- intermetallic RuRh2Pt [P4mm, tetragonal]: MACE-MPA-0 (machine-learned potential) C44 169.8 GPa, VRH Poisson's ratio 0.288, polycrystalline longitudinal elastic wave velocity vl 5.701 km s⁻¹, vt (polycrystal) 3.110 km s⁻¹, Debye characteristic temperature from elastic data 424.2 K
- strontium calcium niobium oxide (Sr2CaNbO6) [P2_1/c, monoclinic], neutral oxygen vacancy (VO) (site 1 of 3), 40 atoms/cell: GGA-PBEsol electronic DOS in a window of about ±0.4 eV centered on the Fermi energy 0.747 states/eV per atom
- intermetallic SrPd4Al8 [C2/m, monoclinic], substitutional platinum impurity at the palladium site (PtPd), site fraction 1/8: optB88-vdW (remark: doubtful: it includes the strain energy of another functional's geometry) energy of substitution -0.54 eV
- D0c Pt3Al: BEEF-vdW calculated electronic band gap 0.00 eV
- palladium platinum nickel germanide (PdPt2NiGe2) [P3m1, trigonal]: MACE-MPA-0 (machine-learned potential) C44 45.45 GPa, VRH Poisson's ratio 0.380, polycrystalline longitudinal elastic wave velocity vl 3.902 km s⁻¹, vt (polycrystal) 1.715 km s⁻¹, Debye characteristic temperature from elastic data 232.4 K
- intermetallic LaYGa2 [P4/mmm, tetragonal]: r²SCAN+SOC (remark: doubtful: it includes the strain energy of another functional's geometry) formation energy per atom -0.66 eV/atom
- YScO3 (yttrium scandate) [R3, rhombohedral], substitutional lead impurity at the scandium site (PbSc) (site 2 of 2), site fraction 1/8: GGA-PBEsol energy of substitution 7.05 eV
- rhombohedral aluminium carbide [R-3m, rhombohedral], substitutional antimony impurity at the aluminum site (SbAl) (site 1 of 2), site fraction 1/28: SOGGA energy of substitution 4.70 eV
- Ge3Si2C [P3m1, trigonal], neutral silicon on the germanium site (SiGe) (next to 1 C), 54 atoms/cell: LDA electronic DOS in a window of about ±0.4 eV centered on the Fermi energy 0.121 states/eV per atom
- sodium molybdenum fluoride (Na2MoF6) [P-31m, trigonal]: LC-ωPBE calculated energy gap between occupied and unoccupied states 8.538 eV, maximum site-projected spin moment 1.318 Bohr magnetons
- TaW2 [C2/m], (001) surface, 6.1 Å film: r²SCAN surface energy σ 3.59 J/m^2
- Y2FeIrGa4 [Amm2]: r²SCAN+rVV10 (remark: not the ground state) total magnetic moment per atom 0.34 μ_B/atom
- intermetallic NbRh5, slab model of the (100) surface, about 8 Å thick, with molybdenum in place of the outermost niobium: rev-vdW-DF2 electron work function 4.83 eV
- akimotoite (magnesium metasilicate) [R-3, rhombohedral], substitutional iridium impurity at the silicon site (IrSi), site fraction 1/14: r²SCAN-L (remark: doubtful: it includes the strain energy of another functional's geometry) energy of substitution 7.09 eV
- Al4Co4Ni4Cu3Ag [Immm, orthorhombic]: r²SCAN total magnetic moment per atom 0.25 μ_B/atom
- Cr3Si (trichromium silicide) [Pm-3n, cubic], substitutional platinum impurity at the silicon site (PtSi), site fraction 1/8: HSEsol electronic DOS in a window of about ±0.4 eV centered on the Fermi energy 0.510 states/eV per atom